When the (211) surface of antiperovskite La3AlN [Pm-3m] is calculated with r2SCAN, the E_vac − EF is 2.5 eV.
We ran HSE06+D3 on ZnTe and found that its magnetic moment per atom is 0.0 Bohr magnetons per atom.
We ran G0W0 with the Bethe-Salpeter equation (from r2SCAN) on Er2O2CN2 [P-3m1] (remark: 4f levels left out) and found that its computed G0W0+BSE optical gap is 5.26 eV, its lowest direct excitonic transition energy from G₀W₀ and the Bethe–Salpeter equation is 5.27 eV and its computed exciton binding energy Eb accounted for in the optical band gap is 0.75 eV.
We ran r2SCAN on BaTh2C2N6 [R-3m] and found that its theoretical density is 6.12 g cm⁻³, its E_compound − E_competing phases is 21 meV/atom and its cohesive energy is 6.51 eV atom⁻¹.
When HfTa2GeC2 [P63/mmc] is calculated with r2SCAN, the E_form is -0.7 eV atom⁻¹.
When SnInAgSeS3 [Ima2] is calculated with r2SCAN, the G-modulus is 23 GPa and the Young's modulus of elasticity is 62 GPa.
When WMoC [Pca21] is calculated with r2SCAN, the volume per atom is 12 Å³ per atom.
We ran r2SCAN on InScSr2O4F2 [P2_1/c] and found that its magnetic moment per atom is 0.0 Bohr magnetons per atom.
We ran r2SCAN on TaZr3BN3 [Cmcm] and found that its compression modulus is 271 GPa.
When GaSiCN [P3m1] is calculated with r2SCAN, the volume per atom is 11 Å³ per atom.
We ran r2SCAN+rVV10 on YCa2N2 [R-3m] and found that its volume per atom is 20 Å³ per atom.
We ran r2SCAN on Hf2LuCsO6 [P-31m] and found that its compression modulus is 53 GPa.
We ran r2SCAN on Y3Pd8Si8 [P4/mmm] and found that its E_form is -0.8 eV atom⁻¹.
When W2Cu9Rb9S13 [P2_1] is calculated with r2SCAN, the E_form is -0.9 eV atom⁻¹.
When a (111)-oriented surface of Pd6LaCaB [F-43m] is calculated with r2SCAN, the surface energy σ is 1.2 J/m^2.
We ran r2SCAN+U on Ir4Cu4BiBa7O24 [P-1] and found that its G-modulus is 51 GPa and its Young's modulus of elasticity is 134 GPa.